First-principles data

Calculations on CdZn3S2Se2 [P3m1, #156] with PBE yield a ΔHf of -0.72 eV per atom.

With LDA, we obtain for AgCu2Al [F-43m, #216] a ΔHf of -0.09 eV per atom.

Calculations on AuCoAs [P-62m, #189] with SevenNet-0 (machine-learned potential) (remark: doubtful: it relaxed to a cell whose proportions differ from the given one's by over 8%) yield a ΔHf of 0.35 eV per atom.

Calculations on CdZnIn4O8 [F-43m, #216] with PBEsol yield a ΔHf of -1.57 eV per atom.

Calculations on B2CO [P3m1, #156] with MACE-MPA-0 (machine-learned potential) (remark: doubtful: it includes the strain energy of another functional's geometry) yield a ΔHf of -0.79 eV per atom.

With SevenNet-0+D3(BJ) (machine-learned potential), we obtain for In2Ga3AlP6 [P3m1] a ΔHf of -0.33 eV per atom.

With SevenNet-0 (machine-learned potential), we obtain for CuSbC2O6 [R-3, #148] a ΔHf of -1.15 eV per atom.

Calculations on a sheet of Al2SeS with PET-OMAD-S (machine-learned potential) yield a ΔHf of -0.75 eV per atom.